{"compound": "monoclinic Li4Ge4Te3Se3", "space_group": "Cm, monoclinic", "method": "r2SCAN+rVV10", "lowest Γ-point optical vibrational wavenumber [cm^-1]": -24, "highest zone-centre vibrational frequency including the LO shift [cm^-1]": 390}
{"compound": "BaSrCdSb2", "space_group": "Cmc21", "method": "r2SCAN+rVV10", "lowest Γ-point optical vibrational wavenumber [cm^-1]": 51, "highest zone-centre vibrational frequency including the LO shift [cm^-1]": 165}
{"compound": "Sr2I3Br", "space_group": "P21", "method": "r2SCAN+rVV10", "lowest Γ-point optical vibrational wavenumber [cm^-1]": 28, "highest zone-centre vibrational frequency including the LO shift [cm^-1]": 168, "mean infrared-active phonon frequency [cm^-1]": 53}
{"compound": "orthorhombic bismuth sulfide", "space_group": "Pnma, orthorhombic", "method": "r2SCAN+rVV10", "lowest Γ-point optical vibrational wavenumber [cm^-1]": 13, "highest zone-centre vibrational frequency including the LO shift [cm^-1]": 313, "mean infrared-active phonon frequency [cm^-1]": 70}
{"compound": "Lu2CdSe4", "space_group": "Fd-3m", "method": "r2SCAN+rVV10", "lowest Γ-point optical vibrational wavenumber [cm^-1]": 43, "highest vibrational frequency [cm^-1]": 223}
{"compound": "orthorhombic LuSI", "space_group": "Pmmn, orthorhombic", "method": "r2SCAN+D4", "lowest Γ-point optical vibrational wavenumber [cm^-1]": 43, "highest zone-centre vibrational frequency including the LO shift [cm^-1]": 337}
{"compound": "RbTaOCl4", "space_group": "C2", "method": "r2SCAN+rVV10", "lowest Γ-point optical vibrational wavenumber [cm^-1]": 47, "highest zone-centre vibrational frequency including the LO shift [cm^-1]": 783, "mean infrared-active phonon frequency [cm^-1]": 155}
{"compound": "Ba2CaI3Br3", "space_group": "P-62m", "method": "r2SCAN+rVV10", "lowest Γ-point optical vibrational wavenumber [cm^-1]": 58, "highest zone-centre vibrational frequency including the LO shift [cm^-1]": 165, "mean infrared-active phonon frequency [cm^-1]": 86}
{"compound": "rhombohedral ScSbO3", "space_group": "R-3, rhombohedral", "method": "r2SCAN+D4", "lowest Γ-point optical vibrational wavenumber [cm^-1]": 140, "highest zone-centre vibrational frequency including the LO shift [cm^-1]": 764, "minimum principal static dielectric constant εs,min": 6.36}
{"compound": "orthorhombic LuTe2", "space_group": "Immm, orthorhombic", "method": "r2SCAN+rVV10", "lowest Γ-point optical vibrational wavenumber [cm^-1]": 60, "ω_max(Γ) without LO-TO splitting [cm^-1]": 180}
{"compound": "triclinic Li3Ge2Cl7", "space_group": "P-1, triclinic", "method": "r2SCAN+rVV10", "lowest Γ-point optical vibrational wavenumber [cm^-1]": 51, "highest zone-centre vibrational frequency including the LO shift [cm^-1]": 396, "mean infrared-active phonon frequency [cm^-1]": 64}
{"compound": "cubic potassium hexafluoroarsenate", "space_group": "F-43m, cubic", "method": "r2SCAN+rVV10", "lowest Γ-point optical vibrational wavenumber [cm^-1]": 56, "highest zone-centre vibrational frequency including the LO shift [cm^-1]": 730}
{"compound": "NaBeSnF7", "space_group": "P21/c", "method": "r2SCAN+rVV10", "lowest Γ-point optical vibrational wavenumber [cm^-1]": 22, "highest zone-centre vibrational frequency including the LO shift [cm^-1]": 989}
{"compound": "trigonal Li2SnTe2", "space_group": "P-3m1, trigonal", "method": "r2SCAN+rVV10", "lowest Γ-point optical vibrational wavenumber [cm^-1]": 25, "highest zone-centre vibrational frequency including the LO shift [cm^-1]": 347}
{"compound": "rhombohedral bismuth triiodide", "method": "r2SCAN+rVV10", "lowest Γ-point optical vibrational wavenumber [cm^-1]": 36, "highest zone-centre vibrational frequency including the LO shift [cm^-1]": 150, "minimum principal static dielectric constant εs,min": 6.05}
{"compound": "rhombohedral K3LiI4", "space_group": "R3m, rhombohedral", "method": "r2SCAN+rVV10", "lowest Γ-point optical vibrational wavenumber [cm^-1]": 26, "highest zone-centre vibrational frequency including the LO shift [cm^-1]": 302, "mean infrared-active phonon frequency [cm^-1]": 86}
{"compound": "cubic LiVIrGa", "space_group": "F-43m, cubic", "method": "r2SCAN+rVV10", "lowest Γ-point optical vibrational wavenumber [cm^-1]": 201, "highest zone-centre vibrational frequency including the LO shift [cm^-1]": 456}
{"compound": "rhombohedral NaBe4P3", "space_group": "R-3m, rhombohedral", "method": "r2SCAN+rVV10", "lowest Γ-point optical vibrational wavenumber [cm^-1]": 117, "highest zone-centre vibrational frequency including the LO shift [cm^-1]": 688}
{"compound": "Rb2PtI4", "space_group": "P4/mmm", "method": "r2SCAN+rVV10", "lowest Γ-point optical vibrational wavenumber [cm^-1]": 44, "highest zone-centre vibrational frequency including the LO shift [cm^-1]": 182}
{"compound": "orthorhombic HeAs2Se3", "space_group": "Pmn2_1, orthorhombic", "method": "r2SCAN+rVV10", "lowest Γ-point optical vibrational wavenumber [cm^-1]": 35, "highest zone-centre vibrational frequency including the LO shift [cm^-1]": 287}
{"compound": "orthorhombic cesium bromodiiodide", "space_group": "Pnma, orthorhombic", "method": "r2SCAN+rVV10", "lowest Γ-point optical vibrational wavenumber [cm^-1]": 28, "highest zone-centre vibrational frequency including the LO shift [cm^-1]": 178}
{"compound": "tetragonal V3RhH", "space_group": "P4_2/mmc, tetragonal", "method": "LDA", "lowest Γ-point optical vibrational wavenumber [cm^-1]": 123, "ω_max(Γ) without LO-TO splitting [cm^-1]": 1752, "frequency of H vibrating in phase with its periodic images [cm^-1]": 1440}
{"compound": "orthorhombic lead chloride iodide", "space_group": "Pnma, orthorhombic", "method": "r2SCAN+rVV10", "lowest Γ-point optical vibrational wavenumber [cm^-1]": 13, "highest zone-centre vibrational frequency including the LO shift [cm^-1]": 204, "minimum principal static dielectric constant εs,min": 45.95}
{"compound": "orthorhombic potassium magnesium phosphate", "space_group": "Pna2_1, orthorhombic", "method": "r2SCAN+rVV10", "lowest Γ-point optical vibrational wavenumber [cm^-1]": -43, "highest zone-centre vibrational frequency including the LO shift [cm^-1]": 1183}
{"compound": "orthorhombic HoO(IO3)", "space_group": "Pca2_1, orthorhombic", "method": "r2SCAN+D4", "lowest Γ-point optical vibrational wavenumber [cm^-1]": 52, "highest zone-centre vibrational frequency including the LO shift [cm^-1]": 804, "minimum principal static dielectric constant εs,min": 9.52}
{"compound": "rhombohedral MgGeTe2", "space_group": "R-3m, rhombohedral", "method": "r2SCAN+rVV10", "lowest Γ-point optical vibrational wavenumber [cm^-1]": 42, "highest zone-centre vibrational frequency including the LO shift [cm^-1]": 254}
{"compound": "orthorhombic Ba(OH)F", "space_group": "Imm2, orthorhombic", "method": "r2SCAN+rVV10", "lowest Γ-point optical vibrational wavenumber [cm^-1]": 119, "highest zone-centre vibrational frequency including the LO shift [cm^-1]": 3620, "mean infrared-active phonon frequency [cm^-1]": 141}
{"compound": "rhombohedral CaSnTe2", "space_group": "R-3m, rhombohedral", "method": "r2SCAN+rVV10", "lowest Γ-point optical vibrational wavenumber [cm^-1]": 60, "highest zone-centre vibrational frequency including the LO shift [cm^-1]": 215}
{"compound": "HgZnSiTe4", "space_group": "I-4", "method": "r2SCAN+rVV10", "lowest Γ-point optical vibrational wavenumber [cm^-1]": 42, "highest zone-centre vibrational frequency including the LO shift [cm^-1]": 369}
{"compound": "tetragonal Rb3Cd2Cl7", "space_group": "I4/mmm, tetragonal", "method": "r2SCAN+rVV10", "lowest Γ-point optical vibrational wavenumber [cm^-1]": 30, "highest zone-centre vibrational frequency including the LO shift [cm^-1]": 290, "mean infrared-active phonon frequency [cm^-1]": 65}
{"compound": "monoclinic Sb3S4Cl", "space_group": "P2_1, monoclinic", "method": "r2SCAN+rVV10", "lowest Γ-point optical vibrational wavenumber [cm^-1]": 28, "highest zone-centre vibrational frequency including the LO shift [cm^-1]": 347, "mean infrared-active phonon frequency [cm^-1]": 65}
{"compound": "monoclinic RbAg2Sc3Te6", "space_group": "C2/m, monoclinic", "method": "r2SCAN+rVV10", "lowest Γ-point optical vibrational wavenumber [cm^-1]": -18, "highest zone-centre vibrational frequency including the LO shift [cm^-1]": 264}